First-principles data

| compound | symmetry | theory | density of states within about 0.4 eV of the Fermi level [states/eV per atom] |
|---|---|---|---|
| Zr6AgIn | Pm-3 | r2SCAN+D3(BJ)-ATM+SOC | 0.913 |